Simulation summary

Q: What does DFT (r2SCAN) give for Cu13P2 [P-1]?
A: The PDOS(E_F) of copper 3d orbitals per eV per atom of Cu is 0.081 and the PDOS(E_F) of phosphorus 3p orbitals per eV per atom of P is 0.36.

Task: estimate the hybrid DFT (HSE06) result for K6SnBr8 [R-3, #148].
Answer: calculated bandgap energy 4.25 eV

Task: estimate the DFT (r2SCAN) result for Ta2FeNi9 [P4/mmm, #123].
Answer: resistivity–mean free path product along the worst axis 33.0 ×10⁻¹⁶ Ω m² and current spin polarization -3 %

Q: What does DFT (r2SCAN) give for Y3PdAg2 [P4/mmm, #123]?
A: The width of the hyperbolic frequency range is 0.00 eV and the average interband ε₂ between 800 and 2500 nm is 21.

Task: estimate the DFT (r2SCAN) result for Rh2CdGa [P4/mmm, #123].
Answer: small-sphere absorption in water over the 400–700 nm range 18 μm²/μm³ and small-sphere absorption in water over the 700–1350 nm range 6.7 μm²/μm³

Task: estimate the r2SCAN+U result for Cs3U2O7 [Cmcm, #63].
Answer: minimum U–O interatomic distance 1.92 Å and minimum Cs–O interatomic distance 3.11 Å

Q: What does DFT (r2SCAN) give for Pb4Ti2Ta2O13 [Imm2, #44]?
A: The valence-band separation E_v1 − E_v2 is 0.00 eV.

Task: estimate the r2SCAN+U result for CdMnO2Cl [P2_1/m, #11].
Answer: n-type DOS effective mass 4.9 m0, effective density of states in the conduction band at 300 K 2.7e+20 cm^-3, spacing of the two lowest conduction bands in the spin channel of the CBM 0.13 eV, effective hole mass 1.9 m0, m_h* (DOS) 4.5 m0 and effective DOS N_v (T = 300 K) 2.4e+20 cm^-3

Task: estimate the DFT (r2SCAN) result for Sc3VO [P4/mmm].
Answer: small-sphere absorption in water over the 400–700 nm range 17 μm²/μm³ and small-sphere absorption in water over the 700–1350 nm range 5.8 μm²/μm³

Task: estimate the DFT (r2SCAN) result for ScNi2Rh [P4/mmm, #123].
Answer: atomic volume 13.3 Å³/atom

Q: What does r2SCAN+rVV10 give for BiAlBr6 [P-1, #2]?
A: The elastic stiffness C11 is 19.5 GPa, the elastic stiffness C12 is 7.9 GPa, the elastic stiffness C13 is 8.5 GPa, the elastic stiffness C22 is 23.2 GPa, the elastic stiffness C23 is 7.5 GPa and the elastic stiffness C33 is 29.6 GPa.

Q: What does DFT (r2SCAN) give for HfVCu2Ge4 [P4mm, #99]?
A: The J_s is 0.007 T and the Fermi-level spin polarization is -10 %.

Q: What does r2SCAN+rVV10 give for C7H6AgF3N2O2 [P-1]?
A: The elastic stiffness C44 is 7.2 GPa, the elastic stiffness C55 is 7.8 GPa, the elastic stiffness C66 is 14.2 GPa, the elastic stiffness C14 is -0.4 GPa, the elastic stiffness C15 is 1.3 GPa and the elastic stiffness C16 is -5.7 GPa.

Task: estimate the r2SCAN+rVV10 result for C12H6MnN2O4 [C2/c].
Answer: minimum C–H interatomic distance 1.08 Å, minimum C–O interatomic distance 1.25 Å, minimum C–N interatomic distance 1.34 Å, C–C nearest-neighbor distance 1.39 Å and minimum Mn–O interatomic distance 2.12 Å

Q: What does r2SCAN+rVV10 give for La3SeI7 [P3m1, #156]?
A: The calculated bandgap energy is 2.99 eV.

Task: estimate the r2SCAN+rVV10 result for LaMnInS3 [P2_1/m, #11].
Answer: effective mass of electrons 2.40 m0

Task: estimate the DFT (r2SCAN) result for La2ReOs2B5 [C2, #5].
Answer: principal component of the electric field gradient at the lanthanum site -19.0 ×10²¹ V/m², La quadrupolar asymmetry parameter η_Q 0.33, magnitude of C_Q(La) 94.5 MHz, La NQR frequency ν_NQR (highest line) 20.0 MHz, principal component of the electric field gradient at the rhenium site 54.3 ×10²¹ V/m² and Re quadrupolar asymmetry parameter η_Q 0.49

Task: estimate the r2SCAN+rVV10 result for Ag2MoO2F4 [C2/m, #12].
Answer: atomic volume 13.2 Å³/atom

Q: What does r2SCAN with spin–orbit coupling give for Cs2Pt [P63/mmc]?
A: The magnitude of the valence-band spin splitting is 0.00 meV, the spin-splitting coefficient α_VB is 0.00 eV Å, the spin splitting Δ_CB is 0.00 meV and the linear spin-splitting coefficient of the conduction band is 0.00 eV Å.

Q: What does DFT (r2SCAN) give for La4Ni2In5 [P2/m, #10]?
A: The atomic volume is 26.4 Å³/atom.

Task: estimate the r2SCAN with spin–orbit coupling result for CuMnS2 [P-4m2, #115].
Answer: total spin magnetisation (μ₀M_spin) 0.62 T

Q: What does r2SCAN+U give for SrCoF5 [C2/c]?
A: The average Bader volume per Sr atom is 17.0 Å³, the average Bader volume per Co atom is 7.3 Å³ and the average Bader volume per F atom is 16.5 Å³.

Task: estimate the r2SCAN+U result for NiAu2GeO4 [P2/m, #10].
Answer: elastic stiffness C11 263 GPa, elastic stiffness C12 94.1 GPa, elastic stiffness C13 115 GPa, elastic stiffness C22 260 GPa, elastic stiffness C23 114 GPa and elastic stiffness C33 458 GPa

Q: What does r2SCAN+rVV10 give for La5P4S [I4/mmm]?
A: The reflectivity (450 nm) is 28 %, the reflectivity (550 nm) is 30 %, the reflectivity (633 nm) is 31 % and the reflectivity (650 nm) is 31 %.